compound & space group & case & theory & remark & result \\
\hline
2×1 reconstruction of the Si$_{0.5}$Ge$_{0.5}$ (100) surface terminated with one hydrogen per dimerized atom & - & reaction PH3 → PH2* + H* (opening one of the surface's Si-Ge bonds), at a gas pressure of 10 Pa, in a 1.22 nm² simulation cell & transition-state theory on optB88-vdW//r2SCAN+rVV10 & r2SCAN+rVV10 missed its lab check on sticking probabilities; one random arrangement of the alloy; the product can fall back, so it assumes a further step that takes 1 s & log10 of the net rate per site in s⁻¹, ignoring competing reactions (150 °C) -14.3; log10 of the net rate per site in s⁻¹, ignoring competing reactions (250 °C) -11.3; log10 of the net rate per site in s⁻¹, ignoring competing reactions (350 °C) -9.5; log10 of the net rate per site in s⁻¹, ignoring competing reactions (450 °C) -9.2 \\
surface decomposition of NbF$_{4}$* to NbF$_{3}$* + F* on the Si termination of NbSi$_{2}$(10$\bar{1}$2) & - & - & r2SCAN+rVV10//rev-vdW-DF2 & the same calculation in rev-vdW-DF2 missed its lab check; the surface itself rearranges & activation barrier from the adsorbed reactant 0.18 eV \\
Cu(111) slab with adsorbed atomic Cl & - & - & RPBE//rev-vdW-DF2 & the same calculation in rev-vdW-DF2 missed its lab check & adsorption energy (negative if bound) -2.82 eV; formation energy (against HCl(g) and H2(g)) -0.62 eV \\
Si-N bond breaking by acid hydrolysis (H$_{3}$O⁺ in water, Si3N4 cluster model Si(OH)$_{2}$F-NHSiH$_{3}$) & - & 3 extra explicit H2O, [etchant] = 1 M, associative pathway & DLPNO-CCSD(T)/CBS//B3LYP-D4 plus ωB97M-V/SMD solvation & this method missed its lab check; the change with temperature is unreliable; ωB97M-V's Si-N barriers are far below those from measured etch rates & log10 of the Eyring rate per bond in s⁻¹ (80 °C, 1 mol/L of etchant) 3.9; log10 of the Eyring rate per bond in s⁻¹ (160 °C, 1 mol/L of etchant) 3.7 \\
V_O + NH complex near the a-SiO$_{2}$/a-InGaZnO$_{4}$ interface & - & 5.6 Å deep in a-SiO$_{2}$, measured from interface 1 & DFT (r2SCAN) & one site in one model; not checked against measurements & binding energy (positive if bound) relative to a free NH radical (charge +2 before and after) 1.58 eV; binding energy (positive if bound) relative to a free NH radical (charge +1 before and after) 4.23 eV; binding energy (positive if bound) relative to a free NH radical (charge 0 before and after) 6.62 eV; binding energy (positive if bound) relative to a free NH radical (Fermi level at the VBM of amorphous InGaZnO4) 1.81 eV; binding energy (positive if bound) relative to a free NH radical (Fermi level at mid-gap of amorphous InGaZnO4) 2.86 eV; binding energy (positive if bound) relative to a free NH radical (Fermi level at the CBM of amorphous InGaZnO4) 4.37 eV \\
TaF$_{5}$* + AlH$_{3}$* → AlH$_{3}$F* + TaF$_{4}$* step on the (110) surface of Al$_{3}$Ta with Al termination & - & - & optB88-vdW//rev-vdW-DF2 & the same calculation in rev-vdW-DF2 missed its lab check & activation barrier from the separately adsorbed reactants 0.42 eV \\
substrate-free HfO$_{2}$ film with a thickness of 8 cation layers, cut parallel to the (101) plane of the polar Pca21 crystal & - & biaxially strained by +1.5%, positive and negative faces capped with OH⁻ and H⁺ respectively, 1 of each per 37 Å² cell, polar axis [001] & r2SCAN+rVV10 & not checked against measurements & spacing between cation layers 1 and 2 (counted from the polarization's positive face) 1.369 Å; spacing between cation layers 2 and 3 (counted from the polarization's positive face) 1.953 Å; spacing between cation layers 3 and 4 (counted from the polarization's positive face) 1.747 Å; spacing between cation layers 4 and 5 (counted from the polarization's positive face) 1.822 Å; spacing between cation layers 5 and 6 (counted from the polarization's positive face) 1.752 Å; spacing between cation layers 6 and 7 (counted from the polarization's positive face) 1.899 Å \\
electron-induced dipolar dissociation of gaseous GeH$_{2}$F$_{2}$ into F⁻ and GeH$_{2}$F⁺ & - & - & B2GP-PLYP-D3(BJ)//ωB97X-D3(BJ) & not checked against measurements & thermochemical threshold energy at 0 K 10.39 eV \\
H$_{3}$PO$_{4}$-induced Si–O bond scission in Si(CH$_{3}$)$_{2}$(OH)–OSi(OH)$_{3}$ (low-k OSG cluster model) in water & - & with 3 extra water molecules treated explicitly, 1 mol L⁻¹ etchant, direct pathway involving no adduct & ωB97M-V/C-PCM//B3LYP-D4 & this method missed its lab check & Gibbs energy barrier at 25 °C (largest rise from the reactants or any minimum reached first) 95.6 kJ/mol; log10 of the Eyring rate per bond in s⁻¹ (25 °C, 1 mol/L of etchant) -3.9 \\
short-circuited Pd(111)/HfO$_{2}$(001)/Pd(111) capacitor with a polar Pca2_1 film & - & thickness 8 cation planes, fcc-Pd strained in plane to the ferroelectric, atomically sharp interfaces, monodomain, polarization with respect to the cubic fluorite phase & r2SCAN+rVV10 & not checked against measurements; the electrode is strained by up to 5.3%; an electrode reconstructed & out-of-plane zero-field polarization of the structure in the film's middle (counted from cubic fluorite) 60.6 μC/cm²; electric displacement field in the film's middle 61.7 μC/cm²; out-of-plane strain in the film's middle (relative to the bulk at the same in-plane lattice) -0.3 % \\
cubic rhodium & Fm$\bar{3}$m & free-standing (111) slab, 0.66 nm thick,, 3 atomic layers thick, top surface covered by an ordered fluorine overlayer at 8 atoms nm⁻² & DFT (r2SCAN) & - & density of states at the Fermi level (per atom of the conductor) 1.38 states/(eV atom) \\
amorphous organosilicate dielectric (SiCOH) averaging 0.67 methyl groups per silicon atom (simulated as Si$_{27}$C$_{18}$O$_{45}$H$_{54}$) & - & reaction Si-O + NH3 → Si-NH2 + H-O of one molecule with one Si-O bond, with the unreacted molecule next to a single site chosen for low TS energy (bond length 1.64 Å, attacked Si bound to 3 O and 1 C, leaving O bound to 2 Si at 130° to the bond) & r2SCAN+rVV10 & the glass is a bond-switching model & Bader charge of the attacked Si 3.16 e; Bader charge of the leaving O -1.64 e; Bader charge of the molecule's N -1.23 e; Bader charge of the transferred H 0.41 e \\
transition state of the gas-phase reaction Hf(CH3)2Cp2 + Si(OH)(CH3)(OSiH3)2 → Hf(OSi(CH3)(OSiH3)2)(CH3)2Cp + CpH & - & singlet path; second reactant: a molecular model of a silanol beside a methyl; surface modeled: a low-k organosilicate & ωB97X-D3(BJ) & - & magnitude of the imaginary frequency 1274 cm-1; total Hirshfeld charge on the first reactant's atoms 0.04 e \\
amorphous mixed oxide of indium, gallium and zinc in the atomic proportions 2:1:1 & - & mean spectrum of 8 random O atoms, pristine, quenched model 3, 1 eV broadening, energies calibrated against the measured ZnO peak & r2SCAN with half a core hole & not checked against measurements; a learned potential made the glass & peak cross-section of the O K-edge absorption (1st of 2 peaks) 0.93 Mb; peak cross-section of the O K-edge absorption (2nd of 2 peaks) 0.92 Mb \\
interstitial C at the coincidence interface of Al3Sc(111) with two sheets of graphene & - & a single solute atom per 0.87 nm², 3:16 in-plane cell ratio, misoriented by 30°, graphene strained 1.8%/1.8% & r2SCAN+rVV10 & not checked against measurements; an idealized interface, with no sites tried inside the graphene; may not be fully relaxed & free-surface segregation energy from an interstitial site in bulk Al3Sc (negative if bound) (solute on the graphene fracture surface) 5.43 eV \\
α-cristobalite SiO2(101) with 4.9 single silanols per nm² & - & surface O atom (bonded to H and Si, and to Hf of the adsorbate; level with the adsorbate-free surface's top heavy atom) beside the adsorbed product of the step O-HfCl3* + iPrOH → O-HfCl2(OiPr)* + HCl (earlier: HfCl4 binds at O-H and loses Cl as HCl), coverage 0.61 per nm² & PBEsol ΔSCF on r2SCAN+rVV10 geometries & its lab check passed, but had no case like this; the product may have lower forms & core-level O 1s binding energy (from the vacuum level of the adsorbate-free surface, calibrated to one measured line) 539.13 eV; core-level O 1s binding-energy shift (relative to the substrate's own line) 1.19 eV \\